rev-vdW-DF2 with HSE06 band edges gives Er_{Dy} in cubic Dy2O3 in Ia-3, No. 206 (on the 8a site with 6 O neighbours at a mean 2.28 Å, with the pure elements as reservoirs) (remark: the guest's 4f shell is frozen; not checked against measurements) a formation energy with Fermi level in mid gap of -0.10 eV and a most stable charge with Fermi level in mid gap of 0.00 e.
PBEsol ΔSCF on r2SCAN+rVV10 geometries predicts that an Al atom (bonded to 2 C and Cl, and to F of the surface) of intact adsorbed AlMe2Cl on AlN(0001) with 75% F coverage relative to the top-layer Al sites (coverage 1.00 per nm²) (remark: not checked against measurements; the slab has an unscreened polarization field; at best metastable, as a reacted form is lower; a bond of the surface opens) has a core-level Al 2p3/2 binding-energy shift (relative to Al bonded to 2 C and Cl in gaseous AlMe2Cl) of 0.60 eV.
LAK on r2SCAN geometries gives an O atom (bonded to 4 Zn; 3.19 Å from the defect) at an O vacancy (charge 0; the missing O was bonded to 1 Ga and 2 Zn; nearest metals Zn at 1.3 Å, Ga at 1.6 Å, Zn at 2.2 Å, Zn at 3.4 Å and Ga at 3.4 Å) in Ga-Zn-O in the amorphous phase (Ga:Zn at. ratio 1:2) (remark: such values missed their lab check; a learned potential made the glass) a quadrupole coupling C_Q of ¹⁷O of 1.81 MHz.
HSE predicts that an Y_{La}-N_{O} pair in hexagonal La2O3 in P-3m1, No. 164 (charge 0, spin 1/2, on the O site with 6 La at a mean 2.73 Å, about Cs symmetry, nucleus: N with 1 Y at 2.69 Å, 5 La at 2.71 to 2.87 Å and 2 O at 3.05 Å, part of the defect and with the most spin) has a principal ¹⁴N hyperfine value (smallest in size) of -22.4 MHz, a principal ¹⁴N hyperfine value (middle in size) of -22.4 MHz, a principal ¹⁴N hyperfine value (largest in size) of 84.7 MHz and a core-polarization part of the isotropic ¹⁴N hyperfine coupling of -37.8 MHz.
RPBE//rev-vdW-DF2 gives CH2F2* → CHF2* + H* on Rh(100) (remark: not checked against measurements) a reaction energy (each species adsorbed separately) of 0.04 eV.
RPBE//r2SCAN+rVV10 gives the etch step *In + *OH + HF(g) + NH3(g) → *In-F + H2O(g) + NH3(g) (HF turning OH into H2O, with NH3 as the proton's relay) on bixbyite-phase In2O3(111) after hydroxylation, with 3.4 μ-OH per nm² (1.78 nm² cell) (remark: not checked against measurements; a better way to the gas may need less; a higher saddle may lie on the way; includes a rearrangement after desorption; the barrier may be largely the molecule's release from another site; the saddle covers only a later part of the step) an overall barrier (largest rise from any state to a later one, desorption included) of 1.20 eV.
PBEsol (partly with r2SCAN force constants) + T-matrix and Boltzmann transport predicts that B_{Hf} in monoclinic HfO2 in P21/c, No. 14 (charge +3, B relaxed off the site, like an interstitial beside a vacancy, no free-carrier scattering, 1e20 defects/cm³, averaged over directions) (remark: the same calculation in r2SCAN missed its lab check on dopants that give free carriers; the defect's scattering is probably a little low; the host's anharmonic force constants fit less well than usual) has a lattice thermal conductivity at 300 K (with only the defect's force-constant change) of 8.83 W/(m K).
harmonic transition-state theory on optB88-vdW//rev-vdW-DF2 gives the reaction Al(CH3CH(CH2)CH3)2F* → Al(CH3CH(CH2)CH3)F* + CH3CH(CH2)CH3* on Al-terminated D023-ZrAl3(110) (remark: the same calculation in rev-vdW-DF2 missed its lab check on barriers) a log10 of the forward rate constant in s⁻¹ (200 °C) of 12.3, a log10 of the forward rate constant in s⁻¹ (300 °C) of 12.3, a log10 of the forward rate constant in s⁻¹ (400 °C) of 12.3, a log10 of the backward rate constant in s⁻¹ (300 °C, per site at unit coverages) of 10.3 and a log10 of the reaction probability per collision from the gas (300 °C) of 0.0.
HSE gives an O vacancy with 2 H atoms added near the interface between amorphous SiO2 and β-Ga2O3(-201) (1.0 Å into the β-Ga2O3 from interface 1) (remark: one site in one model; the passivant doesn't stay bonded at the defect; the defect moves or rebonds away from this site; its depth differs with its charge; this method missed its lab check) an isotropic Ga-69 hyperfine coupling of the atom with the most spin (charge state +3) of 5667.6 MHz.
PBEsol on r2SCAN geometries gives the recoil ejection of F from the surface of initially bare cubic TaN(100), then modified (N replaced by 3 F: 5.2 per nm²) (kick along the outward normal to the F atom, which has 2 F-Ta bonds to the surface and is outermost, 0.77 nm² cell at 0 K) (remark: not checked against measurements) a frozen-atom removal energy (to take neutral F far away with every atom frozen) of 6.23 eV.
ωB97M(2) with measured sublimation enthalpies and rev-vdW-DF2's formation energy of the solid predicts that the reaction Cu(hfac)(cod)(g) + 2 Al(CH3)3(g) → CuAl(s) + Al(hfac)(CH3)2(g) + 1/2 cod(g) + 1/2 cyclo[CHCHCHCHCHCHCHCH](g) + 1/2 C2H4(g) + 3 CH4(g) (cod: 1,5-cyclooctadiene, hfac: hexafluoroacetylacetonate) (remark: the same calculation in ωB97M-V missed its lab check) has a reaction enthalpy at 298 K of -2.16 eV.
HSE gives a Mg_{Zn}-Li_{Zn} pair in monoclinic ZnGaInO4 in P2/m, No. 10 (Ga and Zn ordered in rows, charge 0, spin 1/2, about C1 symmetry, nucleus: O with 1 Ga at 1.91 Å, 1 Li at 2.03 Å and 1 Zn at 2.03 Å, with the most spin) a net p spin on the atom (in its PAW sphere) of 0.678 electrons.
r²SCAN gives W-doped Σ9 (221)[1-10] symmetric tilt grain boundary of fcc Ir (substituting on the most compressed Ir site, one solute atom per 0.89 nm²) (remark: this method missed its lab check) a segregation energy from a substitutional site in bulk Ir (negative if bound) of 0.12 eV.
HSE predicts that a Vac_{O}-Hf_{Al} pair in theta-Al2O3 in C2/m, No. 12 (charge 0, spin 1/2, on the Al site with 6 O at a mean 1.93 Å and the O site with 3 Al at a mean 1.79 Å, about Cs symmetry, nucleus: Hf with 5 O at 2.07 to 2.27 Å, part of the defect and with the most spin) has a net spin on the atom (in its Voronoi cell) of 0.477 electrons, a net s spin on the atom (in its PAW sphere) of 0.003 electrons, a net p spin on the atom (in its PAW sphere) of 0.011 electrons and a net d spin on the atom (in its PAW sphere) of 0.373 electrons.
r²SCAN gives a dangling bond on a Ga atom bonded to three N, with H added, near the interface of Si3N4 on the polar orientations of GaN (0.6 Å into the GaN from interface 1, the Ga face, (0001), of GaN against Si3N4) (remark: one site in one model; a lower structure may be missing; not checked against measurements) a binding energy (positive if bound) relative to a free H atom (Fermi level at mid-gap of GaN) of 2.75 eV.
r²SCAN predicts that an O atom (bonded to 3 Ga; 2.67 Å from the defect) at interstitial H (charge -1; as H on metal; nearest metals Ga at 1.6 Å, Zn at 1.8 Å, Ga at 2.9 Å, Ga at 3.2 Å and In at 3.4 Å) in amorphous oxide with a metal composition of In:Ga:Zn = 3:2:1 (remark: such values missed their lab check; a learned potential made the glass; usually not the lowest form at this charge) has a quadrupole coupling C_Q of ¹⁷O of 6.28 MHz and a field-gradient asymmetry η of 0.09.
r²SCAN gives Mg on Zr's site next to Y on Zr's site in monoclinic ZrO2 in P21/c (charge -1, atom: O with 1 O at 1.49 Å, 1 Mg at 2.07 Å, 1 Zr at 2.23 Å and 1 Y at 2.86 Å, 2.1 Å from the defect) a Bader charge of O (ground state) of -0.76 e and a change in the Bader charge of O (from the perfect crystal) of 0.54 e.
LC-ωPBE-D3(BJ)/SMD//B3LYP-D4 predicts that aqueous Si–N cleavage of the SiH(OH)2-NHSiH3 cluster model of SiN_x with water as the reactant and NH3 as the promoter (3 further explicit waters, etchant at 1 mol/L, associative path) (remark: this method missed its lab check; in ωB97M-V/SMD it lies below a neighboring minimum, so is no barrier from that side) has a Gibbs energy of the third transition state relative to the separated reactants (Si-N breaks, 25 °C) of 23.9 kJ/mol.
RPBE predicts that an intact Si–Si bond near the interface between SiO2 and relaxed Si0.25Ge0.75(001) (0.7 Å into the Si0.25Ge0.75 from interface 2, total charge 0, reaction: Si-Si + NH3 → Si-NH2 + H-Si) (remark: one path at one site in one model; an end point may not be fully relaxed; not checked against measurements) has a reverse barrier of 1.99 eV.
PBEsol on HSE06 geometries gives a Ti_{Mg}-Al_{Mg} pair in rock-salt MgO (charge 0, spin 3/2, about C2v symmetry, nucleus: Al with 6 O at 1.91 to 1.99 Å, part of the defect, 3.0 Å from the atom with the most spin) (remark: not a gapped ground state in this method; the isotropic part lacks core polarization) an isotropic ²⁷Al hyperfine coupling a of 31.6 MHz and an axial ²⁷Al hyperfine coupling b (A∥ = a + 2b) of 0.50 MHz.
HSE06 ΔSCF on r2SCAN+rVV10 geometries predicts that a Si atom (in a molecule with no bond to the surface; bonded to 3 H and N) of intact adsorbed SiH3(NMe2) on silanol-terminated SiO2 (α-cristobalite, (101) face) with 4.9 single ≡Si–OH sites per nm² (coverage 0.61 per nm²) (remark: its lab check passed, but had no case like this) has a core-level Si 2p3/2 binding energy (from the vacuum level of the adsorbate-free surface, calibrated to one measured line) of 106.86 eV and a core-level Si 2p3/2 binding-energy shift (relative to the substrate's own line) of -1.83 eV.
HSE06 ΔSCF predicts that an O atom (bonded to 1 Zn at 2.01 Å and 3 In at 2.15 to 2.27 Å; 1.5 Å from the defect's centre; 3.4 Å into the amorphous In3GaZn2O8 from the interface) at an O vacancy (charge 0; 4.0 Å into the amorphous In3GaZn2O8 from the interface) in a stack of non-crystalline HfO2 layer over a non-crystalline In3GaZn2O8 underlayer (remark: atoms' shifts narrowly missed their lab check; one small model of the interface; includes a wider rearrangement of the stack; atoms move off their sites; the defect has rebonded away from its first site) has a core-level O 1s binding-energy shift (relative to the mean line inside the amorphous In3GaZn2O8 without the defect) of -0.18 eV.
PBEsol on HSE06 geometries predicts that hafnium-site vanadium in zircon-type HfSiO4 (charge -1, spin 1, about Cs symmetry, nucleus: V with 7 O at 2.01 to 2.28 Å, part of the defect and with the most spin) has a net spin on the atom (in its Voronoi cell) of 1.863 electrons.
HISS predicts that a near-interface Ga vacancy, Al2O3 on As-terminated (001) In0.5Ga0.5As (5.4 Å into the In0.5Ga0.5As from interface 2, the lower As-terminated (001) face of In0.5Ga0.5As against Al2O3, at a site bonded to 4 As) (remark: one site in one model; the defect moves or rebonds away from this site; includes a wider rearrangement of the stack; not converged with the cell's size; the same calculation in HSE06 missed its lab check) has an effective correlation energy U (charge 0) of -0.44 eV.